First-principles data

PET-MAD-S 1.6 (machine-learned potential) predicts that GaInAg<sub>4</sub>La<sub>2</sub> (R-3m) has an elastic constant C11 of 62.19 GPa, an elastic constant C12 of 71.33 GPa, an elastic constant C13 of 60.27 GPa, an elastic constant C33 of 79.98 GPa and an elastic constant C44 of 0.58 GPa.
CHGNet 0.3.0 (machine-learned potential) gives Fe (Fm-3m) an elastic constant C11 of 31.18 GPa, an elastic constant C12 of 52.72 GPa and an elastic constant C44 of 67.38 GPa.
MACE-MPA-0 (machine-learned potential) gives Zr2Rh4AlSb (R-3m) an elastic constant C11 of 169.7 GPa, an elastic constant C12 of 237.8 GPa, an elastic constant C13 of 114.4 GPa, an elastic constant C33 of 202.2 GPa and an elastic constant C44 of -677.3 GPa.
LDA gives SnPbCSe (P3m1) an elastic constant C11 of 165.2 GPa, an elastic constant C12 of 47.71 GPa, an elastic constant C13 of 9.41 GPa, an elastic constant C33 of 28.31 GPa and an elastic constant C44 of -11.72 GPa.
PET-MAD-S 1.6 (machine-learned potential) predicts that Al<sub>10</sub>W<sub>3</sub>MoTi<sub>2</sub> (P4mm) has an elastic constant C11 of 143.4 GPa, an elastic constant C12 of 175.9 GPa, an elastic constant C13 of 80.83 GPa, an elastic constant C33 of 253.5 GPa and an elastic constant C44 of 85.75 GPa.
PET-OMat-S (machine-learned potential) gives SnGeN<sub>2</sub> (R-3m) an elastic constant C11 of 246.9 GPa, an elastic constant C12 of 86.05 GPa, an elastic constant C13 of 85.56 GPa, an elastic constant C33 of 247.2 GPa and an elastic constant C44 of 0.43 GPa.
MACE-MPA-0 (machine-learned potential) predicts that Y<sub>2</sub>NiO<sub>4</sub> (I4/mmm) has an elastic constant C11 of 314.6 GPa, an elastic constant C12 of 73.25 GPa, an elastic constant C13 of 128.2 GPa, an elastic constant C33 of 371.5 GPa and an elastic constant C44 of -16.53 GPa.
SevenNet-l3i5 (machine-learned potential) predicts that CdPbSe<sub>2</sub> (R3m) has an elastic constant C11 of 43.16 GPa, an elastic constant C12 of 26.50 GPa, an elastic constant C13 of 28.85 GPa, an elastic constant C33 of 62.18 GPa and an elastic constant C44 of -0.36 GPa.
MACE-MPA-0 (machine-learned potential) gives PbLiGe (P6<sub>3</sub>/mmc) (remark: doubtful: the cell is unstable against strain in DFT) an elastic constant C11 of 39.90 GPa, an elastic constant C12 of 59.46 GPa, an elastic constant C13 of 10.20 GPa, an elastic constant C33 of 73.39 GPa and an elastic constant C44 of 6.67 GPa.
MACE-MPA-0 (machine-learned potential) gives Bi<sub>2</sub>YGa (P3m1) an elastic constant C11 of 32.56 GPa, an elastic constant C12 of 21.61 GPa, an elastic constant C13 of 24.75 GPa, an elastic constant C33 of 64.22 GPa and an elastic constant C44 of -0.05 GPa.
PET-OMat-S (machine-learned potential) predicts that NiFeSbI (P3m1) (remark: doubtful: it relaxed to a cell whose proportions differ from the given one's by over 8%) has an elastic constant C11 of 51.98 GPa, an elastic constant C12 of 46.76 GPa, an elastic constant C13 of 25.02 GPa, an elastic constant C33 of 55.31 GPa and an elastic constant C44 of -9.68 GPa.
r2SCAN gives KNbSe3 (R3m) (remark: doubtful: the cell is unstable against strain in DFT) an elastic constant C11 of 69.56 GPa, an elastic constant C12 of 34.67 GPa, an elastic constant C13 of 22.92 GPa, an elastic constant C33 of 57.50 GPa and an elastic constant C44 of -7.05 GPa.
MACE-MPA-0 (machine-learned potential) predicts that RuCoSi4 (R-3m) (remark: doubtful: it relaxed to a cell whose proportions differ from the given one's by over 8%) has an elastic constant C11 of 197.9 GPa, an elastic constant C12 of 142.5 GPa, an elastic constant C13 of 149.4 GPa, an elastic constant C33 of 218.7 GPa and an elastic constant C44 of 30.07 GPa.
PBE gives KNaO (F-43m) an elastic constant C11 of 73.81 GPa, an elastic constant C12 of 13.24 GPa and an elastic constant C44 of -4.44 GPa.
PET-MAD-S 1.6 (machine-learned potential) predicts that In<sub>4</sub>BP<sub>3</sub>Sb<sub>2</sub> (R3m) has an elastic constant C11 of 58.02 GPa, an elastic constant C12 of 60.00 GPa, an elastic constant C13 of 40.24 GPa, an elastic constant C33 of 128.6 GPa and an elastic constant C44 of 23.93 GPa.
MACE-MPA-0 (machine-learned potential) gives Cu<sub>2</sub>LaPS<sub>2</sub> (I4/mmm) an elastic constant C11 of 91.13 GPa, an elastic constant C12 of 43.47 GPa, an elastic constant C13 of 27.31 GPa, an elastic constant C33 of 83.06 GPa and an elastic constant C44 of -4.95 GPa.
MACE-MPA-0 (machine-learned potential) predicts that CuLi (Pm-3m) has an elastic constant C11 of 36.32 GPa, an elastic constant C12 of 52.76 GPa and an elastic constant C44 of 42.37 GPa.
PET-OMat-S (machine-learned potential) gives hexagonal AgBa3N (P63/mmc) an elastic constant C11 of 31.37 GPa, an elastic constant C12 of 16.34 GPa, an elastic constant C13 of 3.76 GPa, an elastic constant C33 of 48.96 GPa and an elastic constant C44 of -5.43 GPa.
PET-OMat-S (machine-learned potential) gives CoCu<sub>3</sub>N (R3m) an elastic constant C11 of 151.4 GPa, an elastic constant C12 of 147.6 GPa, an elastic constant C13 of 121.5 GPa, an elastic constant C33 of 200.4 GPa and an elastic constant C44 of 7.87 GPa.
PBE gives Nb (Fm-3m) (remark: doubtful: the cell is unstable against strain in DFT) an elastic constant C11 of -16.90 GPa, an elastic constant C12 of 256.2 GPa and an elastic constant C44 of -53.76 GPa.
PET-OMAD-S (machine-learned potential) gives NbWAl6 (P4/mmm) an elastic constant C11 of 173.0 GPa, an elastic constant C12 of 178.2 GPa, an elastic constant C13 of 60.47 GPa, an elastic constant C33 of 280.4 GPa and an elastic constant C44 of 89.98 GPa.
PET-OMat-S (machine-learned potential) predicts that PtCo (Pm-3m) (on the lattice of CoFe) has an elastic constant C11 of 345.8 GPa, an elastic constant C12 of 586.2 GPa and an elastic constant C44 of 284.3 GPa.
PBEsol gives TaSTe (F-43m) (remark: doubtful: the cell is unstable against strain in DFT) an elastic constant C11 of 15.32 GPa, an elastic constant C12 of 66.60 GPa and an elastic constant C44 of -10.00 GPa.
PET-OMat-S (machine-learned potential) gives PbBe<sub>3</sub>S<sub>2</sub>Se<sub>2</sub> (R3m) an elastic constant C11 of 106.1 GPa, an elastic constant C12 of 36.93 GPa, an elastic constant C13 of 28.08 GPa, an elastic constant C33 of 105.1 GPa and an elastic constant C44 of -64.36 GPa.